Simulation summary

r²SCAN predicts that tetragonal Ag2SrGeSi (I4mm, #107) has a volume of 20.8 Å³ per atom.
HSE predicts that alpha-KHF2(100) (F-terminated, with KH beneath, from the bulk band edges) has a VBM depth below vacuum of 9.83 eV.
r2SCAN with HSE06 band edges gives the C(O) defect in monoclinic AuSbO3 (C2/m, #12) (on the 8j site with fractional coordinates 0.13, 0.19, 0.33) (remark: further charges may be stable; The perfect crystal gains by a distortion that a defect or a carrier set off in another calculation, so it is probably unstable at 0 K, and these numbers are for the undistorted form) a zero-phonon line (ZPL) for electron capture at q = 0 of 0.36 eV, a Franck–Condon shift for electron capture at charge 0 of 0.26 eV, a mean phonon energy E_ph for capture of an electron by the 0 charge state of 47 meV and a classical electron capture barrier ΔE_b (initial charge 0) of 0.01 eV.
r²SCAN predicts that monoclinic Ti4CoS8 (C2/m, #12) has a d_NN(Ti–S) of 2.40 Å and a d_NN(Co–S) of 2.41 Å.
r2SCAN+rVV10 with HSE06 band edges predicts that the Se(Tl) defect in monoclinic Tl3BSe3 (P2_1/m, #11) (Wyckoff position 4f (0.27, 0.56, 0.67), growth conditions most favorable for the defect) (remark: further charges may be stable) has a defect formation energy E^f for a mid-gap Fermi level of 1.52 eV.
r²SCAN predicts that rhombohedral Rh3Y2Ge(10-11) (R-3m, #166) (terminated by half a plane of Y, with Rh beneath and, on the other side, terminated by half a plane of Y, with Rh2Ge beneath) has an average surface formation energy of 1.64 J/m² and a mean tensile surface stress τ (in-plane average) of 1.9 N/m.
r2SCAN+rVV10 with HSE06 band edges gives the La(Ca) defect in monoclinic Al2CaBa2P4 (C2/m, #12) (under the most favorable growth conditions for the defect) a defect formation energy E^f for a mid-gap Fermi level of -0.21 eV.
r²SCAN gives Mo5SiB2 T2 phase(001) (terminated by half a plane of Si, with 2 Mo beneath) a work function of 4.49 eV.